DFT results

GGA-PBEsol run on tetragonal Hg₅Cu₃ (space group #123) finished: formation enthalpy = 0.1 eV/atom
SevenNet-l3i5 (machine-learned potential) run on rhombohedral MgNiSn₂O₆ (space group #146) finished: frequency of the lowest Γ-point optical mode (negative values denote imaginary frequencies) = 131.4 cm-1
r2SCAN+rVV10 run on orthorhombic Cu₅Fe (space group #65) finished: formation enthalpy = 0.1 eV/atom
PBEsol+DMFT run on orthorhombic Ca₂Rh₂Zn (space group #71) finished: largest screened d-shell local moment in the paramagnetic phase = 0.062 Bohr magnetons, largest instantaneous d-shell moment m_inst = 0.974 Bohr magnetons, quasi-particle mass in units of the bare band mass = 1.093
vdW-DF3-opt1 run on trigonal Ti₂Si₂WC₅ (space group #156) finished: volume per atom = 12 Å³/atom
PET-OMat-S (machine-learned potential) run on MnAg5 (space group Amm2) (remark: not the ground state; without LO-TO splitting) finished: highest phonon wavenumber at q = 0 (without LO–TO splitting) = 169 cm-1
r²SCAN run on tetragonal Fe₃Co₃Ni (space group #107) finished: N(E) within ~0.2 eV of E_F = 0.664 states/eV per atom, spin polarization near E_F = -61.88 %, maximum spin magnetic moment on a single atom = 2.911 Bohr magnetons
r²SCAN run on PbSn2CdTe4 (space group Pmm2) finished: volume per atom = 32 Å³/atom
HSE run on rhombohedral SrPdBr₆ (space group #166) (remark: doubtful: it relaxed to a cell whose proportions differ from the given one's by over 8%) finished: formation enthalpy = -1.1 eV/atom
r²SCAN run on tetragonal MnFe₃Pd (space group #107) finished: net magnetization = 2.5 μ_B/atom
GGA-PBEsol run on trigonal Sn₃Bi₂Se₆ (space group #162) finished: formation enthalpy = -0.4 eV/atom
GGA-PBEsol run on rhombohedral LuAlB₂O₆ (space group #148) finished: frequency of the lowest Γ-point optical mode (negative values denote imaginary frequencies) = 136.6 cm-1, energy at which optical absorption first reaches 10 per micrometre = 6.292 eV, reflectivity at 589 nm = 9.713 %, n(589 nm) = 1.905, extinction coefficient k at 589 nm = 0.000, n(193 nm) = 2.545
EAM (force field) run on Co4PtNiAl2 (space group Cmmm) finished: volume per atom = 13 Å³/atom
r²SCAN run on Sc2Al3P3S3 (space group Pmm2) (remark: doubtful) finished: m_h* (harmonic average over directions) = 1.421 m_e
WC run on tetragonal BaLaMn₂S₅ (space group #123), at 8 GPa finished: volume per atom = 19 Å³/atom
rSCAN run on orthorhombic osmium diboride finished: N(E) within ~0.2 eV of E_F = 0.185 states/eV per atom
HSE run on monoclinic Be₂Si₂SbAs₃ (space group #5) finished: formation enthalpy = -0.2 eV/atom
HSE run on orthorhombic Ag₃PSe₄ (space group #31), biaxial ε_∥ = +0.8%, (100) plane (remark: doubtful: this method may have relaxed the cell to another structure than the given one) finished: volume per atom = 25 Å³/atom
HSE run on Rb2ZrI3Br3 (space group R-3m) finished: calculated E_g = 3.0 eV
GGA-PBEsol run on orthorhombic MgCu₂GeTe₄ (space group #38) finished: volume per atom = 28 Å³/atom
rVV10 run on C22H12N2O2S (space group P-1), at 1 GPa finished: frequency of the lowest Γ-point optical mode (negative values denote imaginary frequencies) = 40.33 cm-1
TM run on orthorhombic Zr₄CN (space group #65) finished: calculated E_g = 0.0 eV
SCAN run on CaN6 (space group Fddd), -2.4% biaxial strain in the (100) plane finished: average electron effective mass = 0.82 m_e
LAK run on tetragonal YLu₂Hg₃ (space group #123) (remark: doubtful: it includes the strain energy of another functional's geometry) finished: formation enthalpy = -0.2 eV/atom